First-principles data

Within DD-PBE0, O interstitial in amorphous In-Ga-O (In:Ga = 2:1) (at a site where it rests at charge 0 as a peroxide ion, with O bonded to Ga at 1.98 Å, In at 2.30 Å, In at 2.32 Å, and O bonded to Ga at 2.13 Å, In at 2.13 Å) (remark: a learned potential made the glass; not checked against measurements, and a related check on crystals missed; a single hole may be bound too weakly; one site in one model) is found to have an acceptor level (0/-1) below E$_c$ of 0.74 eV, a double acceptor level (-1/-2) below E$_c$ of 1.72 eV, an acceptor level (0/-1) above E$_v$ of 2.41 eV and a double acceptor level (-1/-2) above E$_v$ of 1.43 eV.